Simulation summary

Q: What does PBEsol+SOC give for AgBaSn(100) (space group P4/nmm, tetragonal) (12.2-Å-thick slab)?
A: The E_surf is 0.63 J/m².

Q: What does DFT (LDA) give for the (100) surface of Al5P2Sb3 (space group Imm2) (4.2 Å film) (remark: doubtful: it includes the strain energy of another functional's geometry)?
A: The E_surf is 0.70 J/m².

Q: What does hybrid DFT (HSE06) give for Co5FeZr6(010) (space group Cmmm, orthorhombic) (20.0-Å-thick slab) (remark: doubtful: it includes the strain energy of another functional's geometry)?
A: The E_surf is 2.12 J/m².

Q: What does SevenNet-l3i5 (machine-learned potential) give for Ca3MgLa2Pt4 (space group C222)?
A: The ΔEf is -0.80 eV/atom.

Q: What does DFT (LDA) give for AlMn2Mo(110) (space group Fm-3m, cubic) (4.1-Å-thick slab) (remark: doubtful)?
A: The total magnetic moment per atom is 1.37 Bohr magnetons per atom.

Q: What does vdW-DF-C09 give for Au3In4 (space group I-43d) (remark: doubtful)?
A: The DOS within ~0.4 eV of EF is 0.298 states/eV per atom.

Task: estimate the DFT (r2SCAN) result for Nb at the Zr position (Nb_Zr) (4-fold site) in AsSi2Zr5 (space group Fmmm, orthorhombic) (1/20 substitution).
Answer: DOS within ~0.4 eV of EF 0.740 states/eV per atom

Q: What does DFT (PBEsol) give for the (001) surface of orthorhombic PtSi (space group Pnma) (5.9 Å film)?
A: The DOS within ~0.2 eV of EF is 0.547 states/eV per atom.

Q: What does mBEEF give for the (010) surface of Mg2LaPt (space group Cmcm) (15.5 Å film) (remark: doubtful: it includes the strain energy of another functional's geometry)?
A: The E_surf is 0.83 J/m².

Q: What does PBEsol+DMFT give for F3KMn (space group Pnma, orthorhombic) (remark: not the ground state)?
A: The largest screened d-shell local moment in the paramagnetic phase is 4.912 μB and the max. d-shell μ_inst is 4.920 μB.

Q: What does hybrid DFT (HSE06) give for NbRhSb(110) (space group F-43m, cubic) (8.7-Å-thick slab) (remark: doubtful: this k-mesh is coarse for a metal)?
A: The IP is 4.71 eV.

Task: estimate the HSEsol result for a thin film exposing the (110) face of CuInMgTi (approximately 11 Å thick).
Answer: vacuum work function 4.08 eV

Task: estimate the hybrid DFT (HSE06) result for vanadium at the Nb position (site 1 of 2) in C5HfNb2Si2 (space group Cm, monoclinic) (1/6 substitution) (remark: doubtful: the cell isn't fully relaxed).
Answer: DOS within ~0.4 eV of EF 0.245 states/eV per atom

Q: What does PET-OMat-S (machine-learned potential) give for a neutral Si vacancy (next to 2 Mo, 6 Si, 2 Ta and 2 Ti) in TiMo2TaSi4 (space group Pmm2) (32-atom cell, from the pure elements)?
A: The formation energy is 1.87 eV.

Task: estimate the r2SCAN+D3(BJ)-ATM result for a two-dimensional crystal of Mo3S2Se8W2 (space group Cm, monoclinic) (number of layers: 1).
Answer: hole effective mass (harmonic mean over directions) 0.520 mₑ

Q: What does MACE-MPA-0 (machine-learned potential) give for AlBaSrZn (space group R3m, rhombohedral) (remark: doubtful: it relaxed to a cell whose proportions differ from the given one's by over 8%)?
A: The Voigt–Reuss–Hill shear modulus is 8.36 GPa, the E_Hill is 21.04 GPa, the C11 is 34.65 GPa, the C12 is 6.72 GPa, the C13 is 8.92 GPa and the C33 is 17.81 GPa.

Q: What does DFT (r2SCAN) give for Cd3S2Se(10-10) (space group P6_3mc, hexagonal) (7.3-Å-thick slab)?
A: The CBM depth below vacuum is 4.19 eV.

Q: What does DFT (r2SCAN) give for a neutral Si interstitial in GeSi7 (space group Pmn21) (32-atom cell)?
A: The maximum atomic displacement in the host lattice is 1.371 Å.

Q: What does DFT (PBEsol) give for Ca2Pd2Bi (space group P4/mbm)?
A: The V/N is 22.3 Å³/atom.

Task: estimate the vdW-DF2 result for CGaTi6(11-20) (space group R-3, rhombohedral) (11.6-Å-thick slab).
Answer: DOS within ~0.2 eV of EF 1.295 states/eV per atom

Task: estimate the DFT (r2SCAN) result for In6Al2PtO8 (space group Fm-3m).
Answer: ΔEf -1.98 eV/atom

Task: estimate the DFT (PBEsol) result for Nb at the Hf position (Nb_Hf) (6-fold site) in Ti2Ni-type Hf2Rh (1/16 substitution).
Answer: substitutional energy 0.66 eV

Task: estimate the hybrid DFT (HSE06) result for Ti3Pd2PtIn3 (space group P-62m).
Answer: DOS within ~0.4 eV of EF 0.288 states/eV per atom, spin polarization near the Fermi level 1.53 %, Voigt–Reuss–Hill shear modulus 55.68 GPa, E_Hill 146.5 GPa, C11 232.1 GPa and C12 113.5 GPa

Task: estimate the hybrid DFT (HSE06) result for a neutral vacancy on the In sublattice (V_In) in As4Ga3In (space group P3m1, trigonal) (32-atom supercell).
Answer: theoretical energy separation between the highest filled and lowest empty states 0.000 eV

Task: estimate the DFT (PBEsol) result for a neutral H self-interstitial (H_i) in CsHSe (space group R3m, rhombohedral) (36-atom supercell).
Answer: total spin magnetic moment of the cell 1 μB

Task: estimate the DFT (r2SCAN) result for a neutral Sb antisite on the Sc site (Sb_Sc) (next to 6 Sb) in SSb2Sc3 (space group P-3m1, trigonal) (24-atom supercell, elemental reference states).
Answer: formation energy 3.62 eV

Q: What does BEEF-vdW give for Fe substituting for Mo (site 1 of 3) in Mo2STe3 (space group P-6m2) (1 in 12) (remark: doubtful)?
A: The total spin magnetic moment of the cell is 2.085 μB.

Task: estimate the hybrid DFT (HSE06) result for K at the Sr position (K_Sr) in Bi4Mg5Sr (space group P-3m1, trigonal) (1/4 substitution).
Answer: theoretical energy separation between the highest filled and lowest empty states 0.000 eV

Q: What does DFT (PBEsol) give for CaGa2Sn (space group Pnma, orthorhombic)?
A: The ΔEf is -0.39 eV/atom.

Task: estimate the vdW-DF3-opt2 result for Mo4Ta5V (space group P4/mmm, tetragonal).
Answer: DOS within ~0.2 eV of EF 0.886 states/eV per atom

Q: What does r2SCAN+rVV10 give for S3Sc2(10-10) (space group R-3c, rhombohedral) (5.5-Å-thick slab)?
A: The CBM depth below vacuum is 4.80 eV.

Task: estimate the DFT (PBEsol) result for zircon-type AsO4Sc.
Answer: hole effective mass (harmonic mean over directions) 2.362 mₑ, Voigt–Reuss–Hill shear modulus 71.74 GPa, E_Hill 186.6 GPa, C11 252.9 GPa, C12 60.78 GPa and C13 114.6 GPa